Sc<sub>4</sub>TiN<sub>5</sub> [I4/mmm], temperature: 1600 by PET-MAD, by classical dynamics -> mean linear thermal expansion coefficient from 300 to 1600 K by molecular dynamics with a universal interatomic potential 11.6 10⁻⁶/K
Zr<sub>3</sub>GaN [Cmcm], temperature: 1600 by PET-MAD, by classical dynamics -> mean linear thermal expansion coefficient from 300 to 1600 K by molecular dynamics with a universal interatomic potential 9.1 10⁻⁶/K